monoclinic Bi3SbSe6 in P2_1/m was studied in HSE, where its calculated minimum direct energy gap equals 1.247 eV.
Within r²SCAN, a trigonal lithium hexafluorozirconate(11-20) slab (d_slab = 10.0 Å) is found to have a γ_surf of 0.75 J m-2.
an orthorhombic CaAs2(001) slab in Pnma (d_slab = 15.5 Å) was studied in GGA-PBEsol, where its calculated E_g equals 0.00 eV.
a rhombohedral Si4C(11-20) slab in R-3m (d_slab = 7.0 Å) was studied in MEAM (force field), where its γ_surf equals 1.94 J m-2.
a trigonal BeZn2SeTe2(11-20) slab in P3m1 (d_slab = 10.2 Å) was studied in HSE, where its calculated E_g equals 2.73 eV.
Within SCAN, an orthorhombic B2NP(110) slab in Pmc2_1 (d_slab = 10.0 Å) is found to have a VBM depth below vacuum of 5.36 eV.
Within r²SCAN, a neutral Fe vacancy defect (Vac_Fe) in cubic MgTiFe4 in F-43m (24-site supercell) (remark: doubtful) is found to have an average outward movement of the atoms coordinating the defect site of -0.046 Å and a largest displacement magnitude among host-lattice atoms of 0.077 Å.
IrAgCu2Al4 in P3m1 was studied in GGA-PBEsol, where its D(E) averaged from about 0.4 eV below to about 0.4 eV above E_F equals 0.241 states/eV per atom.